With r2SCAN+rVV10, we obtain for the reaction N2(g) → N2* (addition to dangling bonds; one N atom bonds to each site) at an atom of a step's edge and the lower terrace's nearest (bare C and bare Si) on otherwise hydrogen-terminated 4H-SiC(0001) surface with steps one bilayer high (2.62 nm² surface cell) a N-C bond length of the newly formed bond in the product of 1.61 Å and a N-Si bond length of the newly formed bond in the product of 1.83 Å.